WCo (R-3m) was studied in optB88-vdW, where its calculated band gap equals 0.00 eV. Sn substituting for Ga in Ta2GaC MAX phase (P63/mmc) (1 in 8) was studied in LDA (remark: doubtful: it includes the strain energy of another functional's geometry), where its substitution energy equals 0.63 eV. As substituting for Zn in ZnMoO4 (P2/c) (1 in 4) was studied in HISS, where its calculated widest gap near the Fermi level equals 2.486 eV, its calculated gap between filled and empty levels equals 2.486 eV and its net spin moment of the cell equals 1 μB. As measured, undoped ZnMoO4 (wolframite, P2/c) has a band gap of 3.22 eV. A (100) film of Mg2Ir3Zn6 (about 9 Å thick (on the ordered crystal's own axes)) was studied in PBEsol, where its lattice constant a equals 3.702 Å, its lattice constant b equals 9.690 Å, its mean distance to the nearest neighbour equals 2.566 Å and its height between the outermost atoms equals 7.757 Å. The (111) face of pyrite-type PtO$_2$ (8.5 Å slab) was studied in MACE-MPA-0 (machine-learned potential), where its surface energy equals 1.00 J/m². monoclinic Ga1 Mg1 S3 Se1 V1 (Cm, no. 8) was studied in r2SCAN, where its mean distance from V to its 4 nearest neighbours equals 2.337 Å. Within PBEsol, monoclinic Fe3 Ni2 Pt4 (C2/m, no. 12) is found to have a net moment of 1.24 μB per atom. hexagonal Ca1 Ge3 V1 (P6$_3$/mmc, no. 194) was studied in HISS, where its density of states within about 0.2 eV of the Fermi level equals 0.374 states/eV per atom.